DFT (r2SCAN) gives the (210) surface of beta-LiAl in Fd-3m a work function Φ of 3.86 eV. DFT (r2SCAN) predicts that the Mg3RhIn (113) surface in Cmcm has a work function Φ of 3.93 eV. RPBE predicts that the (114) surface of VNi5Cu2 in I4/mmm (no spin) has a work function Φ of 4.79 eV. DFT (r2SCAN) predicts that the Y3GaC (110) surface in Pm-3m has a work function Φ of 2.30 eV.